The neutral Zr vacancy (V_Zr) in Mg₃Zr (P6₃/mmc, #194) (Zr-rich limit, 24-atom supercell) was studied in GGA-PBEsol, where its formation energy E_f equals 0.88 eV.
Within GGA-PBEsol, As incorporated on the Te sublattice (As_Te) (next to 3 Hf) in a sheet of Hf₃SnSe₆Te₂ (1/6 substitution) (remark: doubtful) is found to have an electron work function of 5.42 eV.
Within GGA-PBEsol, the neutral S vacancy (V_S) (next to 1 Co and 3 Ni) in FeCoNi₄S₈ (I4̄m2, #119) (supercell of 28 atoms) is found to have a mean density of states in a window of roughly ±0.4 eV centred on EF of 0.584 states/eV per atom.
The neutral S vacancy (V_S) (next to 3 Mn) in TaMn₂S₆ (C2/m, #12) (27-atom cell, μi = μi(pure element)) was studied in HSE (remark: doubtful: it includes the strain energy of another functional's geometry), where its formation energy E_f equals -0.36 eV.
Within GGA-PBEsol, Ti4Sb4Te3Se (C2) is found to have a heat of formation of -0.60 eV per atom.
Ca2PdAu3In2 (P3m1) was studied in r²SCAN, where its cell length a equals 4.696 Å and its unit-cell edge length c equals 9.122 Å.
Within HSE, In substituting for Sn in ZrIrSn (P-62c) (1 in 12) is found to have a substitution energy E_sub of 0.40 eV.
Hf₅Nb₃In₄ (Cm, #8) was studied in r²SCAN, where its bulk modulus equals 124 GPa.